Task: estimate the rev-vdW-DF2//r2SCAN+rVV10 result for the reaction Ge2H6(g) → Ge2H5* + H* (dissociative adsorption) at two neighbouring rebonded atoms at a step's foot (bare Si and bare Si) on clean Si(001)-(2×1) terraces separated by rebonded SB steps (surface supercell of 4.73 nm²) (remark: not checked against measurements; other bonds change too; the steps were kept buckled, though a level form with spins is lower in some methods).
Answer: adsorption energy before reaction (negative if bound) -0.76 eV